Computed values

(111) face of bare gold, ordered monolayer of the alkyne C6H10 (R-C≡CH → RCC* + ½ H2, R = butyl), 1-molecule cell, 4.58 molecules/nm² | optB88-vdW on rev-vdW-DF2 geometries (remark: not checked against measurements; noisy by about 0.05 eV; without the herringbone reconstruction) | bare-surface work function Φ_0: 5.46 eV
[Cd(C3H4N2)(H2O)5]²⁺(aq) + C3H4N2(aq) ⇌ [Cd(C3H4N2)2(H2O)4]²⁺(aq) + H2O, ligand, in any protonation state: imidazole | ωB97M-V/SMD//B3LYP-D4 with 12 explicit outer waters (remark: this method missed its lab check; the method's mean absolute error on like measurements is 2.5 log units) | lg K for complex formation at 25 °C: 2.2 | ΔG°_rxn(25 °C): -12.6 kJ mol⁻¹
a bilayer of MoSiGeN4 (N-Si-N-Mo-N-Ge-N from the bottom) on WSi2N4 sliding from AbBcBbA BaAcAaB to AbBcBbA CbBaBbC stacking, sites lettered from the bottom, anions in capitals, strained to a common lattice | r²SCAN+rVV10 (remark: not checked against measurements) | interlayer binding energy (in AbBcBbA BaAcAaB stacking): 29.87 meV/Å² | sliding barrier (out of AbBcBbA BaAcAaB stacking): 45.02 meV per unit cell | sliding barrier per area (out of AbBcBbA BaAcAaB stacking): 6.108 meV/Å² | sliding barrier (out of AbBcBbA CbBaBbC stacking): 0.60 meV per unit cell | peak interlayer shear stress (out of AbBcBbA BaAcAaB stacking): 1276 MPa
bare Si0.5Ge0.5(100), with buckled dimers (p(2×2)), surface Ge atom (bonded to 2 Si and Ge, and to Si of the adsorbate; 0.5 Å below the adsorbate-free surface's top heavy atom) beside reacted Si2Cl6 (split into Cl5Si2 (on Ge) and Cl (on Si)), coverage 0.82 per nm² | r²SCAN ΔSCF on r²SCAN+rVV10 geometries (remark: its lab check passed, but had no case like this; one random arrangement of the alloy; a 3p hole stands in for the 3d one; other products may be lower) | E_B(Ge 3d5/2) (adsorbate-free surface E_vac = 0, calibrated to one experimental line): 34.17 eV | Ge 3d5/2 core-level shift with respect to the substrate line: 0.25 eV | initial-state contribution to the Ge 3d5/2 core-level shift relative to the substrate peak: 0.20 eV | relaxation contribution to the Ge 3d5/2 chemical shift with respect to the substrate peak: 0.05 eV
Si, substitutional gold dopant next to a substitutional bismuth dopant, charge +1, spin 3/2, about C3v symmetry, nucleus: Si with 4 Si at 2.35 to 2.36 Å, 5.69 Å from the atom with the most spin, mean of 3 alike | DD-PBE0 on HSE06 geometries (remark: the ground state is unsure) | spin density integrated over the atom's Voronoi cell: 0.039 electrons
InGaZnO4 (P2/m), Al on Ga's site next to interstitial O, with its cations ordered, net spin 0 μB at charge +2 and 1 μB at charge +1 | DD-r²SCAN (remark: from an extrapolated curve; such values missed their lab check) | reorganisation energy λ for q = +2, starting at the q = +1 equilibrium geometry: 2.65 eV | reorganisation energy λ for q = +1, starting at the q = +2 equilibrium geometry: 4.71 eV
Ti5Si3(0001), Si/Ti-terminated: cyclo[CCCCHCHCH]* → cyclo[CCCCCHCH]* + H* | r²SCAN+rVV10//rev-vdW-DF2 (remark: not checked against measurements; run without spin, with rev-vdW-DF2's change with spin added; the program warned about an electronic state) | Δ_rE for separately adsorbed species: 0.27 eV
indium zinc oxide (amorphous, 2 In per 1 Zn), In atom (bonded to 6 O; to 5 O without the defect; 3.70 Å from the defect) at an O vacancy holding one H (charge +1; as H on metal; the missing O was bonded to 4 In and 1 Zn; nearest metals Zn at 2.1 Å, In at 2.3 Å, In at 2.3 Å, In at 2.5 Å and In at 2.7 Å) | LAK on r²SCAN geometries (remark: such values missed their lab check, which had only other elements; a learned potential made the glass) | ¹¹⁵In NQCC (C_Q): 123 MHz
single yttrium adatom on the clean (001) face of tetragonal W2N isostructural with β-Mo2N | r²SCAN+rVV10 (remark: this method missed its lab check on metal adatoms; the slab's magnetism may be an artefact; the surface is metastable, as it has a lower form) | ΔE_ads from the free atom (negative = exothermic): -5.252 eV
indium zinc oxide (amorphous, 1 In per 5 Zn), Zn atom (bonded to 4 O at 1.93 to 2.01 Å), defect-free, melt-quenched sample 5 | HSE06 on r²SCAN geometries (remark: such values missed their lab check; a learned potential made the glass) | ⁶⁷Zn NMR quadrupolar coupling parameter C_Q: -14.8 MHz
the reaction CoCp(CO)2* → CoCp(CO)* + CO* on Si-terminated CoSi2(111) precovered with 8.1 H per nm², 1.49 nm² cell | harmonic transition-state theory on rev-vdW-DF2 (remark: this method missed its lab check on clean surfaces' barriers; the layer has a lower arrangement that the search missed; may be too fast, as any rise to the separated fragments isn't counted) | log10(k_1/s⁻¹), forward step, T = 200 °C: 5.7 | log10(k_1/s⁻¹), forward step, T = 300 °C: 6.9 | log10(k_1/s⁻¹), forward step, T = 400 °C: 7.7 | log10 of the reactive uptake coefficient at 300 °C, excluding site blocking by the layer: -0.1
monoclinic ZrO2 (P21/c), palladium atom occupying a zirconium lattice site, +1 charge state, S = 1/2, symmetry close to C1 | r²SCAN on HSE06 geometries (remark: a lower, rearranged state exists) | combined contribution of all oxygen atoms to the net spin magnetisation: 0.92 electrons | combined contribution of all palladium atoms to the net spin magnetisation: 0.10 electrons | combined contribution of all zirconium atoms to the net spin magnetisation: -0.03 electrons
otherwise H-saturated Ge(001)(2×1), reaction SiHCl3(g) → SiCl3* + H* (dissociative adsorption; SiCl3 goes to the Sn atom and H to the Ge atom) at the two atoms of one dimer (bare Ge and bare Sn), surface cell area 2.56 nm² | r²SCAN+rVV10 (remark: this method missed its lab check on barriers) | forward reaction barrier from the adsorbed state: 0.77 eV | apparent barrier referenced to separated reactants: 0.33 eV | reverse activation barrier E_a(rev): 1.87 eV | energetic span of the reaction path (largest rise from any state to a later one): 0.77 eV
(111) face of bare nickel, ordered monolayer of the carboxylic acid C7HF5O2 (R-COOH → RCOO* + ½ H2, R = pentafluorophenyl), 1-molecule cell, 2.75 molecules/nm² | optB88-vdW on rev-vdW-DF2 geometries (remark: not checked against measurements) | reaction energy per molecule relative to the uncoated surface and gas-phase molecules (negative = favorable): -1.36 eV
the first intermediate in the aqueous cleavage of the Si-Si bond of SiF3-SiH2OH (a cluster model of silicon) by F⁻, 3 further explicit waters, etchant at 1 mol/L, associative path; at this point: adduct | ωB97M-V/SMD//B3LYP-D4 | Wiberg bond index of the Si–Si bond to the leaving group: 0.86 | IAO partial charge of the central Si: 1.64 e | IAO charge on the leaving Si: 0.74 e
TaP (I41md), suspended (001)-oriented film, 1.14 nm in thickness,, 8-atomic-layer slab, asymmetric termination, ordered N adsorption on the Ta-terminated top side at a coverage of 9 × 10¹⁴ atoms/cm² | RPBE on rescaled r²SCAN geometries | N(E_F) per atom of the conductor: 0.391 states/(eV atom)